First-principles data

r2SCAN gives hexagonal Ba$_3$MgTa$_2$O$_9$ in P6$_3$/mmc, hexagonal a net magnetic moment of 0.00 μB/atom.

HSE06 gives monoclinic Sr$_2$NiMoO$_6$ in C2/m, monoclinic a net magnetic moment of 0.00 μB/atom.

r2SCAN predicts that triclinic MnBe$_8$Si$_7$As$_{12}$P$_4$ in P1, triclinic (remark: the magnetic order is undecided) has a net magnetic moment of 0.09 μB/atom.

r2SCAN gives trigonal YRh$_3$In$_2$ in P$\bar{3}$m1, trigonal a net magnetic moment of 0.00 μB/atom.

r2SCAN gives ZrNbSb in I4/mmm a net magnetic moment of 0.00 μB/atom.

r²SCAN+rVV10 gives rhombohedral Rb$_2$Sn$_2$O$_3$ in R$\bar{3}$m, rhombohedral a net magnetic moment of 0.00 μB/atom.

r²SCAN+rVV10 gives rhombohedral YInSe$_2$ in R$\bar{3}$m, rhombohedral a net magnetic moment of 0.00 μB/atom.

r2SCAN predicts that trigonal K$_2$S$_2$O$_6$ in P321, trigonal has a net magnetic moment of 0.00 μB/atom.

r2SCAN gives monoclinic Sc$_2$GaTe in C2/m, monoclinic a net magnetic moment of 0.00 μB/atom.

r2SCAN predicts that PaTiTc2 in Fm-3m has a net magnetic moment of 0.00 μB/atom.

r²SCAN+rVV10 gives Mg3Se2S in P-3m1 a net magnetic moment of 0.00 μB/atom.

r²SCAN+rVV10 gives monoclinic BaLaBi$_2$S$_6$ in P2$_1$/c, monoclinic a net magnetic moment of 0.00 μB/atom.

r²SCAN+rVV10 predicts that InCrO3 in Pnma has a net magnetic moment of 0.00 μB/atom.

r2SCAN gives SrMg9In3 in C2/m a net magnetic moment of 0.00 μB/atom.

r²SCAN+rVV10 gives tetragonal Cd$_4$MnIn$_2$Te$_8$ in I$\bar{4}$m2, tetragonal a net magnetic moment of 0.00 μB/atom.

r²SCANh gives Ti16Sn8O47Se in Cm a net magnetic moment of 0.00 μB/atom.

r²SCAN+U gives orthorhombic Nb$_3$VO$_8$ in Cmmm, orthorhombic a net magnetic moment of 0.00 μB/atom.

PBEsol gives monoclinic Ti$_{47}$ReIn$_{16}$ in Cm, monoclinic a net magnetic moment of 0.00 μB/atom.

PBEsol gives WNi3 in Pmmn a net magnetic moment of 0.00 μB/atom.

r2SCAN predicts that LiTa3O8 in C2/c has a net magnetic moment of 0.00 μB/atom.

HSE06 predicts that cubic In$_3$O$_4$ in Fd$\bar{3}$m, cubic has a net magnetic moment of 0.00 μB/atom.

r2SCAN predicts that monoclinic Ba$_3$H$_2$As$_4$O$_{14}$ in C2/c, monoclinic has a net magnetic moment of 0.00 μB/atom.

r2SCAN predicts that triclinic RuTe$_8$S$_7$O$_{32}$ in P1, triclinic (remark: the magnetic order is undecided) has a net magnetic moment of 0.04 μB/atom.

HSE06 gives K2Mg3SiP4 in Ibam a net magnetic moment of 0.00 μB/atom.